Simulation summary

When W interstitial within a freestanding 2H-WS2 monolayer is calculated with dielectric-dependent range-separated hybrid r²SCAN (remark: a further charge may be stable), the favored charge state with the Fermi energy at the gap centre is 0.00 e, the highest stable charge state is 1 e and the lowest accessible stable charge state q is -1 e. When an O atom (bonded to 1 In, 1 Ga and 1 Zn; to 2 Ga and 1 Zn without the defect; 2.72 Å from the defect) at an O vacancy holding two H (charge +2; as one H on metal and a hydroxyl; the missing O was bonded to 1 In, 1 Ga and 1 Zn; nearest metals In at 2.0 Å, Ga at 2.0 Å, Zn at 2.5 Å, Zn at 2.9 Å and Ga at 2.9 Å) in InGaZnO4 quenched into the amorphous state at 3 K ps⁻¹ is calculated with HSE06 on r²SCAN geometries (remark: such values missed their lab check; a learned potential made the glass), the oxygen-17 quadrupolar coupling C_Q is 5.63 MHz. When the gas-phase dissociative ionization e⁻ + BCl(OtBu) → BCl + OtBu⁺ (rearranged) + 2 e⁻ is calculated with r²SCAN-D4//ωB97X-D3(BJ) (remark: not checked against measurements), the thermochemical onset at 0 K is 10.37 eV. When S adsorbed on clean NiAl(110), coverage 4.3 nm⁻² (0.92 nm² cell) is calculated with r²SCAN+rVV10 (remark: from a provisional projection), the mean S-Ni ICOHP (added S bonded to 2 Al and 2 Ni) is -1.77 eV, the mean S-Ni bond order ICOBI (added S bonded to 2 Al and 2 Ni) is 0.28, the mean S-Al ICOHP (added S bonded to 2 Al and 2 Ni) is -4.06 eV and the mean S-Al bond order ICOBI (added S bonded to 2 Al and 2 Ni) is 0.59.